r²SCAN on HSE06 geometries gives vanadium incorporated on the Al sublattice in aluminum nitride (charge +1, spin 1/2, about Cs symmetry, nucleus: Al with 4 N at 1.88 to 1.92 Å, 3.12 Å from the atom with the most spin) (remark: sensitive to the k-mesh) an e²qQ/h of ²⁷Al of 3.91 MHz and an integrated spin magnetization in the atom's Voronoi volume of 0.002 electrons.